Calculated properties

formula, space group, case, method, ionization potential [eV]
Si2CGe, "Pmn2_1, No. 31", "(100) slab, 6.7 Å thick film", GGA-PBEsol, 5.0
WSSe, "C2/m, No. 12", "2D form, 1-layer", rev-vdW-DF2, 5.5